At the BLYP level, ZrNb2WN4 [P3m1] shows an average DOS within approximately ±0.2 eV of the Fermi level of 0.409 states/eV per atom.

According to SOGGA, the (001) surface of NbNi4P2 [P42/mnm] (7.0 Å film) has an average DOS within approximately ±0.2 eV of the Fermi level of 0.791 states/eV per atom.

According to DFT-r2SCAN, the Pt$_2$Cu$_3$Al$_2$ (11$\bar{2}$0) surface [R3m, rhombohedral] (6.9 Å film) has an average DOS within approximately ±0.2 eV of the Fermi level of 0.474 states/eV per atom.

According to DFT-PBEsol, the AgCuSb (001) surface [I4/mmm, tetragonal] (12.6 Å film) has an average DOS within approximately ±0.2 eV of the Fermi level of 0.355 states/eV per atom.

According to vdW-DF2, W$_5$Mo [C2/m, monoclinic] has an average DOS within approximately ±0.2 eV of the Fermi level of 0.505 states/eV per atom.

At the PBEsol+SOC level, the MnFe$_2$Ni$_2$ (0001) surface [R$\bar{3}$m, rhombohedral] (4.0 Å film) shows an average DOS within approximately ±0.2 eV of the Fermi level of 1.337 states/eV per atom, a largest atomic spin magnetic moment of 3.515 Bohr magnetons and a maximum absolute site-resolved orbital moment m$_{orb}$ of 0.118 Bohr magnetons.

According to DFT-HSE06, a (001) film of MoCoNi2 (about 8 Å thick ({0001} on the underlying hexagonal axes), with Ag for the outermost Co) has an average DOS within approximately ±0.2 eV of the Fermi level of 0.664 states/eV per atom.

According to PBEsol+SOC, Co$_2$Pt [I4/mmm, tetragonal] has an average DOS within approximately ±0.2 eV of the Fermi level of 0.941 states/eV per atom, a largest atomic spin magnetic moment of 1.707 Bohr magnetons and a maximum absolute site-resolved orbital moment m$_{orb}$ of 0.065 Bohr magnetons.

According to DFT-PBEsol, a (100) film of Ni$_5$Ge (about 11 Å thick, with Pd for the outermost Ni) has an average DOS within approximately ±0.2 eV of the Fermi level of 1.147 states/eV per atom, a spin polarization near E$_F$ of -34.63 % and a largest atomic spin magnetic moment of 0.304 Bohr magnetons.

At the rVV10 level, NbRu$_3$ [P6$_3$/mmc, hexagonal] shows an average DOS within approximately ±0.2 eV of the Fermi level of 1.345 states/eV per atom.

At the DFT-PBEsol level, the (110) surface of Y4Au5In [P4/mmm] (10.0 Å film) shows an average DOS within approximately ±0.2 eV of the Fermi level of 0.716 states/eV per atom.

According to DFT-PBEsol, Ta$_8$Ni [I4/mmm, tetragonal] has an average DOS within approximately ±0.2 eV of the Fermi level of 0.868 states/eV per atom, a Voigt–Reuss–Hill shear modulus of 72.34 GPa, an E$_{VRH}$ of 194.6 GPa, an elastic stiffness coefficient c$_{11}$ of 297.9 GPa, an elastic stiffness coefficient c$_{12}$ of 166.4 GPa and an elastic stiffness coefficient c$_{13}$ of 167.4 GPa.